Computed values

Calculations on stishovite (O2Si) with rigid-ion Morse (force field) yield an energy relative to the anatase structure of -12.84 meV/atom.
With DFT (PBEsol), we obtain for rutile TiO2 (space group P42/mnm) an energy relative to the anatase structure of 19.85 meV/atom.